Computed values

r2SCAN on r2SCAN+rVV10 geometries predicts that intact adsorbed aniline on fluorinated monoclinic HfO$_{2}$($\bar{1}$11) with a surface F density of 18.3 × 10¹⁴ cm⁻² (coverage 0.76 × 10¹⁴ cm⁻²) (remark: the surface is metastable, as it has a lower form; a bond of the surface opens) has a shift of the vacuum level by the adsorbate (relative to the adsorbate-free surface) of -0.94 eV. r2SCAN on r2SCAN+rVV10 geometries predicts that intact adsorbed MoOCl4 on amorphous Al$_{2}$O$_{3}$ with 7.2 OH groups/nm² (coverage 0.90 × 10¹⁴ cm⁻²) (remark: one small patch, and a learned potential made the glass; the surface is metastable, as it has a lower form) has a shift of the vacuum level by the adsorbate (relative to the adsorbate-free surface) of 0.71 eV. r2SCAN on r2SCAN+rVV10 geometries predicts that intact adsorbed LaCp3 on α-cristobalite SiO$_{2}$(101) slab with single (Q3) silanols at a coverage of 4.9 nm⁻² (coverage 0.61 × 10¹⁴ cm⁻²) has a shift of the vacuum level by the adsorbate (relative to the adsorbate-free surface) of 0.01 eV. r2SCAN on r2SCAN+rVV10 geometries gives the adsorbed product of the step O-H* + In(acac)3 → O-In(acac)2* + Hacac on amorphous InGaZnO4 with 6.9 OH per nm² (coverage 0.86 per nm²) (remark: one small patch, and a learned potential made the glass; the surface is metastable, as it has a lower form; the product may have lower forms) a shift of the vacuum level by the adsorbate (relative to the adsorbate-free surface) of -0.24 eV. r2SCAN on r2SCAN+rVV10 geometries gives reacted ClF3 (split into ClF (with no bond to the surface) and 2 × F (on Si)) on hydrogen-terminated silicon (111) with one hydrogen atom on each outermost silicon atom (coverage 0.87 × 10¹⁴ cm⁻²) (remark: other products may be lower) a shift of the vacuum level by the adsorbate (relative to the adsorbate-free surface) of 0.33 eV. r2SCAN on r2SCAN+rVV10 geometries predicts that intact adsorbed RuCp2 on clean (10$\bar{1}$0) surface of AlN (coverage 1.08 × 10¹⁴ cm⁻²) (remark: partly dissociated, with a bond stretched by over 18%) has a shift of the vacuum level by the adsorbate (relative to the adsorbate-free surface) of -1.15 eV. r2SCAN on r2SCAN+rVV10 geometries predicts that intact adsorbed MeOH on clean (110) surface of InP (coverage 0.68 × 10¹⁴ cm⁻²) has a shift of the vacuum level by the adsorbate (relative to the adsorbate-free surface) of -0.39 eV. r2SCAN on r2SCAN+rVV10 geometries predicts that the adsorbed product of the step O-GaEt2* + H2O → O-GaEt(OH)* + C2H6 (earlier: GaEt3 binds at O-H and loses Et as C2H6) on hydroxylated wurtzite ZnO(0001) (5.6 bridging OH/nm²) (coverage 0.92 × 10¹⁴ cm⁻²) (remark: the slab has an unscreened polarization field; the product may have lower forms) has a shift of the vacuum level by the adsorbate (relative to the adsorbate-free surface) of 0.89 eV. r2SCAN on r2SCAN+rVV10 geometries gives reacted O3 (split into O (on Si) and O2 (on Ge and Si)) on Si0.5Ge0.5(100)-(2×1), with one H on each dimer atom (coverage 0.82 per nm²) (remark: one random arrangement of the alloy; other products may be lower) a shift of the vacuum level by the adsorbate (relative to the adsorbate-free surface) of 0.23 eV. r2SCAN on r2SCAN+rVV10 geometries gives reacted Si(nPr)Cl3 (split into C3H7Cl2Si (on O and Zr) and Cl (on Zr)) on hydroxylated monoclinic ZrO$_{2}$($\bar{1}$11) surface (4.5 bridging OH/nm²) (coverage 0.75 × 10¹⁴ cm⁻²) (remark: other products may be lower) a shift of the vacuum level by the adsorbate (relative to the adsorbate-free surface) of 0.48 eV. r2SCAN on r2SCAN+rVV10 geometries gives the adsorbed product of the step O-H* + SiMe3(NMe2) → O-SiMe3* + HNMe2 on Ge(100)-(2×1) with every dimer capped by one OH and one H, the OH groups aligned on one side of the row (coverage 0.78 × 10¹⁴ cm⁻²) (remark: the product may have lower forms) a shift of the vacuum level by the adsorbate (relative to the adsorbate-free surface) of -0.08 eV. r2SCAN on r2SCAN+rVV10 geometries gives intact adsorbed TiBr4 on (0001) face of beta-Si$_{3}$N$_{4}$ bearing 6.0 NH$_{2}$ and 6.0 NH species per square nanometre (coverage 0.67 × 10¹⁴ cm⁻²) a shift of the vacuum level by the adsorbate (relative to the adsorbate-free surface) of 1.33 eV.